Within HSE06 ΔSCF on r2SCAN+rVV10 geometries, a surface Si atom (bonded to 2 F and 2 O; 1.5 Å below the surface's top heavy atom) of amorphous SiO2 with 4.1 F per nm² (remark: its lab check passed, but had no case like this; one small patch, and a learned potential made the glass; the surface is metastable, as it has a lower form) is found to have a core-level Si 2p3/2 binding energy (from the vacuum level, calibrated to one measured line) of 110.37 eV and a core-level Si 2p3/2 binding-energy shift (relative to the substrate's own line) of 0.81 eV.
Within HSE06 ΔSCF on r2SCAN+rVV10 geometries, a surface Si atom (bonded to 3 Si, and to Hf of the adsorbate; 0.2 Å below the adsorbate-free surface's top heavy atom; one of 2 alike) beside intact adsorbed HfI4 on bare (100)-oriented silicon surface with asymmetric dimers in a primitive (2×2) pattern (adsorption density 0.85 nm⁻²) (remark: its lab check passed, but had no case like this) is found to have a core-level Si 2p3/2 binding energy (from the vacuum level of the adsorbate-free surface, calibrated to one measured line) of 103.53 eV and a core-level Si 2p3/2 binding-energy shift (relative to the substrate's own line) of -0.76 eV.
A surface Si atom (bonded to 2 Ni, and to O and N of the adsorbate; 0.3 Å above the adsorbate-free surface's top heavy atom) beside reacted NO (split into N (on Ni and Si) and O (on Si)) on clean NiSi(010) surface (indexed in Pnma with b as the shortest axis) (adsorption density 0.89 nm⁻²) was studied in PBEsol ΔSCF on r2SCAN+rVV10 geometries (remark: its lab check passed, but had no case like this; the thin slab distorts; the surface is metastable, as it has a lower form; other products may be lower), where its core-level Si 2p3/2 binding energy (from the Fermi level, calibrated to one measured line) equals 100.47 eV and its core-level Si 2p3/2 binding-energy shift (relative to the substrate's own line) equals 0.70 eV.
Within RPBE ΔSCF on r2SCAN+rVV10 geometries, a surface Si atom (bonded to 3 Co and 3 Si, and to N of the adsorbate; 0.1 Å below the adsorbate-free surface's top heavy atom) beside intact adsorbed N2H4 on adsorbate-free (111) surface of CoSi2 with Si/Co/Si as its top three atomic layers (adsorption density 0.91 nm⁻²) (remark: its lab check passed, but had no case like this) is found to have a core-level Si 2p3/2 binding energy (from the Fermi level, calibrated to one measured line) of 99.52 eV and a core-level Si 2p3/2 binding-energy shift (relative to the substrate's own line) of 0.02 eV.
A surface Si atom (bonded to 3 N, and to N of the adsorbate; 0.1 Å below the adsorbate-free surface's top heavy atom) beside the adsorbed product of the step SiMe3(NMe2) → SiMe3* + NMe2* on bare β-Si3N4(0001) (coverage 0.67 per nm²) was studied in HSE06 ΔSCF on r2SCAN+rVV10 geometries (remark: its lab check passed, but had no case like this; the surface is metastable, as it has a lower form; the product may have lower forms), where its core-level Si 2p3/2 binding energy (from the vacuum level of the adsorbate-free surface, calibrated to one measured line) equals 107.22 eV and its core-level Si 2p3/2 binding-energy shift (relative to the substrate's own line) equals 0.41 eV.